r²SCAN run on ZnBaSbF (100) surface (space group No. 129), ZnBaSbF termination above ZnBaSbF finished: displacement of surface barium atoms away from the middle of the slab = -0.15 Å, displacement of surface zinc atoms away from the middle of the slab = -0.40 Å, displacement of surface antimony atoms away from the middle of the slab = 0.22 Å, displacement of surface fluorine atoms away from the middle of the slab = -0.04 Å
r²SCAN+U run on VBa2O4 (001) surface (space group No. 14), Ba termination above O (remark: The ionisation energy lies outside the usual range, so it may be wrong) finished: displacement of surface barium atoms away from the middle of the slab = -0.13 Å
r²SCAN run on PtSr2Ge (001) surface (space group No. 11), Sr termination above Ge finished: displacement of surface strontium atoms away from the middle of the slab = -0.10 Å
r²SCAN run on HfAu4Zn (space group C2/m), (100) surface, ending in Au over Au and HfZn finished: displacement of surface gold atoms away from the middle of the slab = -0.05 Å
r²SCAN run on Co2ErB2 (101) surface (space group No. 139), B termination above Co finished: displacement of surface boron atoms away from the middle of the slab = -0.14 Å
r²SCAN run on BiAg6F12 (010) surface (space group No. 2), half a plane of F termination above Ag, half a plane of F and Ag finished: displacement of surface fluorine atoms away from the middle of the slab = -0.19 Å
r²SCAN run on IrCuF6 (010) surface (space group No. 2), F termination above 2 F finished: displacement of surface fluorine atoms away from the middle of the slab = 0.01 Å
r²SCAN+rVV10 run on chalcopyrite SnMgSb2 (110) surface, SnMgSb2 termination above SnMgSb2 finished: displacement of surface magnesium atoms away from the middle of the slab = -0.51 Å, displacement of surface tin atoms away from the middle of the slab = -0.54 Å